Simulation summary

crystal	symmetry	system	theory	remark	result
H/Si(100)-(2×1) at one H per dimer atom	-	tricarbonyl(trimethylenemethane)ruthenium adsorbed, 1.18 nm² cell	transition-state theory on HSE06-D3(BJ)//r2SCAN+rVV10	not checked against measurements	base-10 logarithm of the rate constant for desorption of the intact molecule in s⁻¹ at 150 °C 12.4
amorphous In-Ga oxide (In:Ga = 1:5)	-	Ga atom (with a share of the trapped electrons; neighbours O at 1.87, 1.95 and 2.02 Å; nearest metal Ga at 2.56 Å; 1.48 Å from the defect) at an O vacancy (charge 0; the missing O was bonded to 3 Ga; nearest metals Ga at 1.5 Å, Ga at 1.6 Å, Ga at 2.3 Å, In at 3.1 Å and Ga at 3.4 Å)	r²SCAN	such values missed their lab check; a learned potential made the glass; the sign means little, as η is near 1	⁷¹Ga quadrupolar coupling constant C_Q 21.6 MHz; quadrupolar asymmetry 0.90
the gas-phase reaction Al(OMe)3 + H2O → Al(OH)(OMe)2 + MeOH	-	-	ωB97M(2)//PBE0-D3(BJ)	not checked against measurements; the saddle lies below the separated products; the reactants first form a complex; the barrier from the reactants' complex may be much higher	enthalpy of activation at 298 K (one step, relative to separated reactants) -55.2 kJ mol⁻¹
loss of one H atom from adsorbed Ti(NH)Br3 to the N/Ti-terminated TiN(100) surface, leaving TiNBr3* and H*	-	-	rev-vdW-DF2	this method missed its lab check	reaction barrier measured from the adsorbed reactant 1.54 eV
aqueous cleavage of the Ga-O bond of Ga(OH)2(H2O)-OZn(OH)(H2O)2 (a cluster model of an oxide of In, Ga, Zn or Sn, such as IGZO or ITO) by HF with H3O⁺	-	3 further explicit waters, etchant at 1 mol/L, its parts already together, a path on which the metal first binds the new group	LC-ωPBE-D3(BJ)/SMD//B3LYP-D4	this method missed its lab check; includes the metal's uptake of water; the metal may hold too few waters; forms with a further bridge, which can be much lower, were left out	relative Gibbs energy of the pre-reactive complex (25 °C, separated reactants as zero) -63.8 kJ mol⁻¹; relative Gibbs energy of TS1 (Ga-F formation, 25 °C, separated reactants taken as zero) -32.5 kJ mol⁻¹; Gibbs energy with respect to the infinitely separated reactants of the intermediate with the bond intact and a new group other than water coordinated to the metal at 25 °C -86.3 kJ mol⁻¹; G(TS2) − G(separated reactants) for Ga–O bond breaking with H transfer at 25 °C -24.6 kJ mol⁻¹; ΔG of the product complex vs. separated reactants (25 °C) -74.0 kJ mol⁻¹
4H-SiC	P6_3mc	Pt dopant on a Si site, on the hexagonal site of Si, net spin 1 μB at charge +1 and 2 μB at charge 0	DD-r2SCAN	the spin is unsure; such barriers missed their lab check, and real ones can be far lower	hole capture barrier from Marcus theory (initial charge state 0) 0.80 eV
SiHCl3(a) → SiCl3(a) + H(a) on the W(110) facet	-	-	harmonic transition-state theory on rev-vdW-DF2	this method missed its lab check on barriers; it probably has a faster way to split; the saddle is mainly another motion than the bond's breaking	log10 k_fwd (s⁻¹) at 200 °C 10.8; log10 k_fwd (s⁻¹) at 300 °C 11.0; log10 k_fwd (s⁻¹) at 400 °C 11.2; log10 k_b (s⁻¹ per site, unit coverages) at 300 °C -8.0; log10 of the probability of reaction per surface impingement from the gas at 300 °C -0.7
a-InGaZnO (In:Ga:Zn = 1:1:2)	-	O atom (of a hydroxyl; neighbours Zn at 2.14 Å (which has 5 O), In at 2.18 Å (6 O), In at 2.37 Å (6 O); H at 0.967 Å; 0.97 Å from the defect) at interstitial H (charge +1; as a hydroxyl; nearest metals Zn at 2.5 Å, Zn at 2.6 Å, In at 2.7 Å, In at 2.8 Å and Ga at 2.9 Å)	LAK on r2SCAN geometries	such values missed their lab check; a learned potential made the glass; includes a lasting rearrangement of the glass	C_Q(¹⁷O) -7.01 MHz; quadrupolar asymmetry 0.40